Computed values

TaAgAl (Imma); GGA-PBEsol; ΔHf 0.0 eV atom⁻¹
Mo10AlSn (C2/m, #12); r²SCAN; ΔHf 0.1 eV atom⁻¹
YAlN2 (P3m1, #156); SCAN; ΔHf -1.5 eV atom⁻¹
ordered Ga0.8Al0.2As (I-4m2, #119); r²SCAN; ΔHf -0.5 eV atom⁻¹
LuFCl2 (C2/c, #15); r2SCAN-L; ΔHf -3.0 eV atom⁻¹
Zr2NbC2N (P-3m1, #164); AM05 (remark: doubtful: it includes the strain energy of another functional's geometry); ΔHf -1.2 eV atom⁻¹
Mg2LiInSe4 (Cm, #8); HSE; ΔHf -1.2 eV atom⁻¹
K2ThSnSeS3 (Pm, #6); GGA-PBEsol; ΔHf -1.4 eV atom⁻¹
Hf3MoRu2 (P4/mmm, #123); WC; ΔHf -0.5 eV atom⁻¹
Ba4O3F (Pm-3m, #221); r²SCAN; ΔHf -2.8 eV atom⁻¹
RuAl3 (P4/nmm, #129); PET-OMat-S (machine-learned potential); ΔHf -0.4 eV atom⁻¹
Ta4Ru3 (P6/mmm, #191); TPSS; ΔHf -0.1 eV atom⁻¹